## gas-phase metathesis of MoCl5 with SiH3N(CH3)2 to form Mo(N(CH3)2)Cl4 and SiH3Cl
r2SCAN-D4//ωB97X-D3(BJ) results
remark: not checked against measurements
H(TS) − H(separated reactants) at 298 K on the doublet (S = 1/2) surface: 6.2 kJ mol⁻¹

## gas-phase reaction SiH2Cl2 → SiHCl + HCl
PBE0-D3(BJ) results
remark: not checked against measurements; the saddle lies below the separated products
ΔH^‡(298 K), single step: 280.7 kJ mol⁻¹
one-step entropy change on activation at 298 K and 1 bar: 21 J/(mol K)

## gas-phase reaction Sn(iPr)(NMe2)3 + H2O → Sn(iPr)(NMe2)2(OH) + HNMe2
ωB97M(2)//PBE0-D3(BJ) results
remark: not checked against measurements; the reactants first form a complex; the barrier from the reactants' complex may be much higher
H_TS − ΣH(separated reactants) at 298 K, one step: 1.0 kJ mol⁻¹

## gas-phase reaction GeMe3(NHMe) → GeHMe3 + HN=CH2
PBE0-D3(BJ) results
remark: not checked against measurements
ΔH^‡(298 K), single step: 306.9 kJ mol⁻¹
one-step entropy change on activation at 298 K and 1 bar: -18 J/(mol K)

## gas-phase reaction GaH2(OiPr) → GaH2(OH) + propene
CCSD(T)//PBE0-D3(BJ) results
remark: not checked against measurements
ΔH^‡(298 K), single step: 261.0 kJ mol⁻¹

## the gas-phase reaction MoCp2 + SiH3OH → MoH(OSiH3)Cp2, second reactant: a molecular model of a lone silanol, in its smallest model; surface modeled: silica
PBE0-D3(BJ)//ωB97X-D3(BJ) results
remark: not checked against measurements
activation enthalpy at 298 K relative to the separated reactants on the singlet surface: 30.2 kJ mol⁻¹

## gas-phase reaction TiH4 + NH3 → TiH3(NH2) + H2
r2SCAN-D4//PBE0-D3(BJ) results
remark: not checked against measurements; the reactants first form a complex; the barrier from the reactants' complex may be much higher
H_TS − ΣH(separated reactants) at 298 K, one step: -51.8 kJ mol⁻¹

## gas-phase reaction WCl5 + Si(NH2)4 → W(NH2)Cl4 + SiCl(NH2)3, second reactant: a molecular model of an amino group; surface modeled: silicon nitride
ωB97M-V//ωB97X-D3(BJ) results
remark: not checked against measurements; another of the model's groups binds in the highest saddle, which may lie too low; strong spin-orbit coupling is left out
H(TS) − H(separated reactants) at 298 K on the doublet (S = 1/2) surface: -29.4 kJ mol⁻¹

## the gas-phase reaction Sc(NEtMe)3 + NH3 → Sc(NH2)(NEtMe)2 + HNEtMe
r2SCAN-D4//PBE0-D3(BJ) results
remark: not checked against measurements; the saddle lies below the separated products; the reactants first form a complex; the barrier from the reactants' complex may be much higher
H_TS − ΣH(separated reactants) at 298 K, one step: -65.8 kJ mol⁻¹

## gas-phase reaction BH2(CF3) → BH + CHF3
PBE0-D3(BJ) results
remark: not checked against measurements
ΔH^‡(298 K), single step: 396.0 kJ mol⁻¹
one-step entropy change on activation at 298 K and 1 bar: 4 J/(mol K)

## gas-phase reaction Rh(C5Me5)(CO)2 + H2 → RhH(CO)2 + C5Me5H
ωB97M(2)//PBE0-D3(BJ) results
remark: not checked against measurements; the saddle lies below the separated products; oxidative addition wasn't searched
H_TS − ΣH(separated reactants) at 298 K, one step: 177.1 kJ mol⁻¹

## gas-phase oxidative addition RhCp + H2O → RhHCp(OH)
ωB97M-V//ωB97X-D3(BJ) results
remark: this method missed its lab check on activation energies
activation enthalpy ΔH‡ at 298 K for the triplet pathway from isolated reactants: 56.3 kJ mol⁻¹

## gas-phase silylation CoCp2 + SiH4 → Co(SiH3)Cp + CpH
r2SCAN-D4//ωB97X-D3(BJ) results
remark: not checked against measurements; the saddle lies below the separated products
298 K activation enthalpy along the spin-quartet route from the free reactants: 167.9 kJ mol⁻¹

## the gas-phase reaction Ir(C5Me5)(chd) + NH3 → Ir(NH2)(chd) + C5Me5H, chd: 1,3-cyclohexadiene
ωB97M(2)//PBE0-D3(BJ) results
remark: not checked against measurements; the saddle lies below the separated products; the barrier from the reactants' complex may be much higher
H_TS − ΣH(separated reactants) at 298 K, one step: 186.8 kJ mol⁻¹

## gas-phase reaction CoCp(CO) + Si(OH)2(OSiH3)2 → CoH(OSi(OH)(OSiH3)2)Cp(CO), second reactant: a molecular model of a geminal silanol; surface modeled: silica
PBE0-D3(BJ)//ωB97X-D3(BJ) results
remark: not checked against measurements
activation enthalpy ΔH‡ at 298 K for the triplet pathway from isolated reactants: 113.7 kJ mol⁻¹

## gas-phase reaction MoOF4 + SiF(OH)(OSiH3)2 → MoO(OSiF(OSiH3)2)F3 + HF, second reactant: a molecular model of a silanol beside a fluoride; surface modeled: silica
ωB97M-V//ωB97X-D3(BJ) (ωB97X-V for some structures) results
remark: not checked against measurements
activation enthalpy at 298 K relative to the separated reactants on the singlet surface: 12.1 kJ mol⁻¹

## gas-phase reaction PCl3 + HF → PFCl2 + HCl
PBE0-D3(BJ) results
remark: not checked against measurements; the barrier from the reactants' complex may be much higher
H_TS − ΣH(separated reactants) at 298 K, one step: 135.7 kJ mol⁻¹
ΔS‡ (298 K, 1 bar), one step, relative to separated reactants: -126 J/(mol K)

## gas-phase reaction SiH2Cl2 + NH3 → SiH2Cl(NH2) + HCl
CCSD(T)//PBE0-D3(BJ) results
remark: not checked against measurements; the barrier from the reactants' complex may be much higher
H_TS − ΣH(separated reactants) at 298 K, one step: 43.3 kJ mol⁻¹

## gas-phase reaction SiCl3(NHtBu) → SiCl3(NH2) + Me2C=CH2
r2SCAN-D4//PBE0-D3(BJ) results
remark: not checked against measurements
ΔH^‡(298 K), single step: 240.8 kJ mol⁻¹

## bimolecular gas-phase abstraction step H + WF5 → WF4 + HF
PBE0-D3(BJ)//ωB97X-D3(BJ) results
remark: the same calculation in ωB97M-V missed its lab check on activation energies; spin-contaminated; strong spin-orbit coupling is left out
activation enthalpy at 298 K relative to the separated reactants on the singlet surface: 51.3 kJ mol⁻¹

## the gas-phase reaction ZrCp(NMe2)3 + NH3 → Zr(NH2)(NMe2)3 + CpH
CCSD(T)//PBE0-D3(BJ) results
remark: not checked against measurements; the barrier from the reactants' complex may be much higher
H_TS − ΣH(separated reactants) at 298 K, one step: 134.3 kJ mol⁻¹

## gas-phase reaction PbEt4 → PbHEt3 + C2H4
ωB97M-V results
remark: not checked against measurements
ΔH^‡(298 K), single step: 290.1 kJ mol⁻¹
Gibbs activation energy of the one-step reaction at 298 K and 1 bar: 299 kJ mol⁻¹
Gibbs activation energy of the one-step reaction at 500 K and 1 bar: 302 kJ mol⁻¹
Gibbs activation energy of the one-step reaction at 700 K and 1 bar: 304 kJ mol⁻¹
one-step entropy change on activation at 298 K and 1 bar: -30 J/(mol K)

## gas-phase reaction RuO4 + SiF(OH)(OSiH3)2 → RuO3(OSiF(OSiH3)2)(OH), second reactant: a molecular model of a silanol beside a fluoride; surface modeled: silica
r2SCAN-D4//ωB97X-D3(BJ) results
remark: not checked against measurements
activation enthalpy at 298 K relative to the separated reactants on the singlet surface: 95.3 kJ mol⁻¹

## the gas-phase reaction Si5H12 + H2O → Si(SiH3)3(OH) + SiH4
ωB97M-V//PBE0-D3(BJ) results
remark: not checked against measurements; the barrier from the reactants' complex may be much higher
H_TS − ΣH(separated reactants) at 298 K, one step: 174.4 kJ mol⁻¹
activation Gibbs energy ΔG‡ at 298 K and 1 bar for a single step, with separated reactants as the zero of energy: 215 kJ mol⁻¹
activation Gibbs energy ΔG‡ at 500 K and 1 bar for a single step, with separated reactants as the zero of energy: 240 kJ mol⁻¹
activation Gibbs energy ΔG‡ at 700 K and 1 bar for a single step, with separated reactants as the zero of energy: 264 kJ mol⁻¹